## TiSiC2 [P63mc]
PBEsol results
θ_D from the mean sound velocity: 679.8 K

## Sr2CaO3 [P-3m1]
r2SCAN results
θ_D from the mean sound velocity: 494.7 K

## D022 MoNi3
PBEsol results
θ_D from the mean sound velocity: 489.9 K

## Hf2GaC [R-3m]
HISS results
θ_D from the mean sound velocity: 401.7 K

## Ta2Nb [I4/mmm]
BEEF-vdW results
θ_D from the mean sound velocity: 258.5 K

## BaMgPd2 [R-3m]
HSE06 results
θ_D from the mean sound velocity: 203.8 K

## Ag2AlAsS4 [P1]
HISS results
θ_D from the mean sound velocity: 208.5 K

## Hf2InB2 [Cmmm]
HSE06 results
θ_D from the mean sound velocity: 392.0 K

## GaPO4 [C2221]
PBEsol results
θ_D from the mean sound velocity: 364.4 K

## TaIr [P4/mmm]
PBEsol results
θ_D from the mean sound velocity: 329.9 K

## ZrRu2Zn [P4/mmm]
HSE12s results
θ_D from the mean sound velocity: 402.5 K

## MgSnS2 [P63mc]
rVV10 results
θ_D from the mean sound velocity: 218.3 K